Within BEEF-vdW, a (110)-oriented surface of tetragonal InNb2Ru3 (P4/mmm, tetragonal) (6.7 Å film) (remark: doubtful: it includes the strain energy of another functional's geometry) is found to have a surface energy per unit area of 1.81 J m-2.

Within HISS, a (100)-oriented surface of orthorhombic Mg2S2SeZn (Cmc2_1, orthorhombic) (17.9 Å film) (remark: doubtful: it includes the strain energy of another functional's geometry) is found to have a surface energy per unit area of 0.61 J m-2.

A (100)-oriented surface of monoclinic Pt5Sn (C2/m, monoclinic) (16.7 Å film) was studied in optPBE-vdW (remark: doubtful: it includes the strain energy of another functional's geometry), where its surface energy per unit area equals 1.79 J m-2.

A (10-10)-oriented surface of hexagonal CoSn8 (P-62m, hexagonal) (20.8 Å film) was studied in r²SCAN, where its surface energy per unit area equals 0.25 J m-2.